Simulation summary

An O atom (bonded to 3 In; to 4 In without the defect; 3.26 Å from the defect) at interstitial H (charge -1; as a hydroxyl; nearest metals In at 2.5 Å, In at 2.8 Å, In at 2.8 Å, Ga at 2.8 Å and Zn at 2.9 Å) in amorphous In-Ga-Zn-O (In:Ga:Zn = 10:1:1) was studied in r2SCAN (remark: not checked against measurements; a learned potential made the glass; it may ionize in a larger cell; metals trap two of the electrons, and in HSE06 such forms are almost never as stable as charge +1; includes a lasting rearrangement of the glass; without the cell's charged background, about 0.2 eV higher per unit of positive charge; with the core hole its sign may differ), where its initial-state O 1s binding-energy shift (relative to its element's mean in the defect-free film) equals -0.13 eV and its initial-state O 1s binding-energy shift (relative to the same atom without the defect) equals -0.64 eV.
Within HSE06, interstitial H in anatase TiO2 in I41/amd is found to have a distance from the H atom to its nearest neighbour, O (charge +1) of 0.97 Å.
the reaction Co(CO)* → Co* + CO* on Si-terminated CoSi2(111) precovered with 2.7 Co per nm² (1.12 nm² of surface per periodic cell) was studied in rev-vdW-DF2 (remark: this method missed its lab check on clean surfaces' barriers; the program warned about an electronic state; only an estimate, as no saddle converged), where its reverse activation barrier from the separately adsorbed products equals 1.07 eV.
the aqueous Si(OH)3-CH2SiH3 + F⁻ reaction (Si-C cleavage, SiC or SiCO cluster model) (associative pathway, 2 additional explicit waters, etchant concentration 1 mol/L) was studied in ωB97M-V/SMD//B3LYP-D4 (remark: this method missed its lab check), where its gas-phase electronic part of the Gibbs energy barrier at 25 °C equals -65.1 kJ/mol, its continuum solvation part of the Gibbs energy barrier at 25 °C equals 127.8 kJ/mol, its zero-point part of the Gibbs energy barrier at 25 °C equals 4.1 kJ/mol, its thermal enthalpy part of the Gibbs energy barrier at 25 °C equals -1.1 kJ/mol and its entropic (-TΔS) part of the Gibbs energy barrier at 25 °C equals 51.6 kJ/mol.
The etch step (*Ge)2(*GeH)Si(OH) + HBr(g) → (*Ge)2(*GeH)SiBr + H2O(g) (HBr replacing OH) on Si0.5Ge0.5(100) with each Si–Ge dimer capped by OH at Si and H at Ge, alternating sides along the row (cleavage of the 1.66 Å bond of the Si initially coordinated by O at 1.66 Å and Ge at 2.39, 2.39 and 2.46 Å, cell area 1.22 nm²) was studied in HSE06-D3(BJ)//r²SCAN+rVV10 with a CCSD(T) cluster correction (remark: r2SCAN+rVV10 missed its lab check on barriers; one random arrangement of the alloy), where its activation barrier (from the adsorbed state) equals 0.74 eV, its transition-state energy (relative to the separated reactants) equals 0.35 eV and its reverse barrier (from the adsorbed products) equals 1.04 eV.
an extra Pt atom in amorphous Pd78Cu6Si16 (relaxed from the largest voids, mean over sites) was studied in r2SCAN (remark: a learned potential made the glass), where its Bader charge of Pt (at the easiest hop's saddle) equals -0.62 e, its Bader volume of Pt (at the easiest hop's saddle) equals 18.3 Å³, its magnetic moment of Pt (at the easiest hop's saddle) equals 0.0 μB and its distance from Pt to its nearest atom (at the easiest hop's saddle) equals 2.36 Å.
Within r²SCAN-D4//PBE0-D3(BJ), the gas-phase reaction dmbd → CH3C(CH2)CCH2 + CH3 (dmbd: 2,3-dimethylbutadiene) is found to have a reaction enthalpy at 298 K of 342.0 kJ/mol.
An O atom (bonded to 2 In and 1 Ga at 1.85 to 2.11 Å) in amorphous In-Ga-Zn-O (In:Ga:Zn = 3:1:2) (defect-free, melt-quenched sample 3) was studied in r²SCAN with semicore states (remark: such values missed their lab check; a learned potential made the glass), where its quadrupole coupling C_Q of ¹⁷O equals 5.09 MHz.
Si at an interstitial site (Si_i) in ZnTe (Δμi = 0 for all elements, relative to the elemental phases) was studied in rev-vdW-DF2 with HSE06 band edges (remark: a lower state may be missing; not checked against measurements), where its formation energy with Fermi level in mid gap equals 3.57 eV and its most stable charge with Fermi level in mid gap equals 2 e.
an O vacancy near the interface of HfO2/SiO2 on Si0.75Ge0.25(001) strained to Si (2.6 Å into the amorphous SiO2 from interface 1, the upper (001) face of Si0.75Ge0.25 against SiO2, total charge 0, reaction: among the atoms of Si-Si + H2, a step that breaks H-H and forms Hf-O, Si-H and Si-H) was studied in RPBE + transition-state theory with a kT/h prefactor (remark: one path at one site in one model; a more direct path may be much lower; the reactants have a lower arrangement; not checked against measurements), where its log10 of the zero-point-corrected forward rate per second (at 125 °C) equals -5.2 and its log10 of the zero-point-corrected forward rate per second (at 400 °C) equals 2.4.
TaHCl⁺ formation from gas-phase TaH2Cl (e⁻ + TaH2Cl → TaHCl⁺ + H + 2e⁻) was studied in r²SCAN-D4//ωB97X-D3(BJ) (remark: not checked against measurements), where its thermochemical threshold energy at 0 K equals 10.65 eV.
Interstitial Y in diamond cubic Si in Fd-3m (charge 0, spin 3/2, about Td symmetry) was studied in r²SCAN on HSE06 geometries (remark: the ground state is unsure; probably depends on the cell's size), where its net spin on all the Si atoms equals 2.60 electrons and its net spin on all the Y atoms equals 0.40 electrons.